DFT results

When LuAg [Pm-3m] is calculated with PET-MAD-S 1.6 (machine-learned potential), the cell volume per atom is 21.8 A^3/atom. When MoVAs2 [P-6m2] is calculated with MACE-MPA-0 (machine-learned potential), the wavenumber of the lowest-lying optical phonon at the Brillouin zone centre (negative if imaginary) is 41.94 cm⁻¹.